First-principles data

Calculations on the etch step (*Si)3SiBr + HF(g) → (*Si)2SiBrF + *SiH (HF breaking the Si-Si back bond) on Si(111), with one Br on each top Si atom (1.15 nm² cell) with rev-vdW-DF2//r²SCAN+rVV10 (remark: not checked against measurements) yield an adsorption energy of the pre-reaction complex (negative if exothermic) of -0.17 eV and a ΔE_rxn (separated reactants → product, best site found) of 0.60 eV.

Calculations on Ge_i diffusion in cuprite copper(I) oxide (path: the lowest for long-range travel, charge +2) with PBEsol (remark: a rival form or path lies close; not checked against measurements) yield an activation volume for migration (positive when the barrier increases with pressure) of -6.5 Å^3, a rate of change of the diffusion barrier with equibiaxial tensile strain in the (001) plane, lowest value over orientations of 8 meV/%, a rate of change of the diffusion barrier with equibiaxial tensile strain in the (001) plane, highest value over orientations of 23 meV/%, a (∂Em/∂ε)_min over orientations, uniaxial stress along [110], tension positive of -27 meV/% and a maximum strain derivative of the migration barrier over orientations, uniaxial stress along [110] (tensile strain positive) of 29 meV/%.

With r²SCAN+rVV10, we obtain for a bilayer of WSiGeN4 (N-Si-N-W-N-Ge-N from the bottom) on WSiGeN4 (N-Ge-N-W-N-Si-N from the bottom) with its upper layer shifted 7/12 of the cell's long diagonal from AbBcBbA AcCbCcA stacking (sites lettered from the bottom, anions in capitals, AbBcBbA BaAcAaB is at 1/3) (remark: not checked against measurements) a relative energy with respect to AbBcBbA BaAcAaB stacking of 50.53 meV per unit cell and a vdW gap d_vdW (atomic plane to atomic plane) of 3.142 Å.

Calculations on a pair made of Ge incorporated on the La sublattice and a native O interstitial in A-lanthana (charge +2, spin 1/2, about C1 symmetry, nucleus: La with 8 O at 2.31 to 3.20 Å, 2.58 Å from the atom with the most spin) with DD-PBE0 on HSE06 geometries (remark: the isotropic part lacks core polarization) yield an isotropic part of the ¹³⁹La hyperfine tensor of -8.34 MHz and an axial component T of the ¹³⁹La A-tensor (A∥ = a_iso + 2T) of 1.81 MHz.